Cd$_5$Se$_4$Te (R3m, rhombohedral) by Stillinger-Weber (force field) => VRH shear modulus G 27.57 GPa, Hill Young's modulus E$_H$ 69.90 GPa, elastic modulus C$_{11}$ 87.75 GPa, elastic modulus C$_{12}$ 31.58 GPa, elastic modulus C$_{13}$ 29.52 GPa, elastic modulus C$_{33}$ 94.81 GPa
Rb2BiSbO4 (C2) by DFT (PBEsol) => average volume per atom 20.8 A^3/atom
Pb3Sn2Se5 (R-3m) by MACE-MPA-0 (machine-learned potential) => enthalpy of formation -0.52 eV atom⁻¹
orthorhombic gadolinium scandium oxide, [001] axis strained uniaxially by -1% by rigid-ion Morse (force field) => strain energy 0.800 meV per atom, axial stress under uniaxial loading (tensile positive) -1.984 GPa
AlAuI$_4$ (I$\bar{4}$, tetragonal) by r2SCAN meta-GGA => mass density 5.080 g/cm3, average nearest-neighbor distance ⟨d$_{NN}$⟩ 2.602 angstrom, a-axis length 6.395 angstrom, unit cell dimension c 11.70 angstrom, average distance from the Au site to its 4 nearest neighbors 2.805 angstrom
CdSiPAs (I2$_1$2$_1$2$_1$, orthorhombic) by DFT-LDA => enthalpy of formation -0.14 eV atom⁻¹
AlAgTa (Imma, orthorhombic) by DFT-LDA => near-Fermi-level density of states (DOS, window half-width ≈ 0.2 eV) 0.523 states/eV per atom
SeOF2 (P1), at 1 GPa by rVV10 => min. optical phonon freq. at Γ (imag. as negative) 117.9 cm^-1